| Formula | Space group | Method | Calculated energy band gap [eV] |
|---|---|---|---|
| PdTiSe2 | P21/c | HSE06 | 0.46 |
| PaCoAl | P-62m | r2SCAN | 0.00 |
| LiCrMo<sub>2</sub>O<sub>8</sub> | P-1 | HSE06 | 3.97 |
| NaGaWO<sub>5</sub> | C2/c | HSE06 | 3.89 |